Formula  Space group  Case  Functional  Remark  Result
HfSiO4  I41/amd  Ti on Hf's site, in its lowest form at each charge  DD-r2SCAN  the supercell may bias an open shell's anisotropy; not checked against measurements  lowest principal value of the elastic dipole (positive if it expands the crystal) (charge -1, Fermi level at the valence band top) -1.1 eV; middle principal value of the elastic dipole (positive if it expands the crystal) (charge -1, Fermi level at the valence band top) -1.1 eV; highest principal value of the elastic dipole (positive if it expands the crystal) (charge -1, Fermi level at the valence band top) -0.9 eV
the product complex of the gas-phase ligand exchange Ta(CH3)3Cl2 + AlH3 → TaH(CH3)3Cl + AlH2Cl  -  singlet  ωB97X-D3(BJ)  -  Ta-Cl distance (bond that the reaction breaks) 3.94 Å; Ta-Cl Mayer bond order (bond that the reaction breaks) 0.04; Al-H distance (bond that the reaction breaks) 1.68 Å; Al-H Mayer bond order (bond that the reaction breaks) 0.44; Ta-H distance (bond that the reaction forms) 1.91 Å; Ta-H Mayer bond order (bond that the reaction forms) 0.48
amorphous In-Ga-Zn oxide (In:Ga:Zn = 5:1:6)  -  Zn atom (bonded to 4 O; 3.28 Å from the defect) at an O vacancy holding two H (charge 0; as two H on metals; the missing O was bonded to 1 In, 1 Ga and 1 Zn; nearest metals Zn at 1.9 Å, Ga at 1.9 Å, In at 2.3 Å, Zn at 3.4 Å and Zn at 3.5 Å)  r2SCAN meta-GGA  not checked against measurements; a learned potential made the glass; with the core hole its sign may differ  initial-state Zn 1s binding-energy shift (relative to its element's mean in the defect-free film) 0.43 eV; initial-state Zn 1s binding-energy shift (relative to the same atom without the defect) 0.00 eV
4H-SiC  -  Cl-for-C substitution paired with H at an interstitial site, 4H polytype, charge 0, Cs symmetry, local vibrational mode: the 2nd highest of 3, a bend or wag of H across its bond to Si  r2SCAN meta-GGA  -  harmonic wavenumber 1415 cm-1; harmonic wavenumber (D in place of the defect's H) 1050 cm-1